Calculated properties

We ran r²SCAN+rVV10 on the reaction Al-O + H2O → Al-OH + H-O of one molecule with one Al-O bond in amorphous Zr2Al2O7 (at one 1.82 Å bond picked as typical, with the attacked Al bonded to 5 O, and the leaving O to 1 Al and 2 Zr at angles of 108° and 136° to the bond) (remark: a learned potential made the glass; other bonds change too) and found that its zero-point vibrational energy correction for the pre-reactive complex with respect to the separated molecule and glass is 0.10 eV.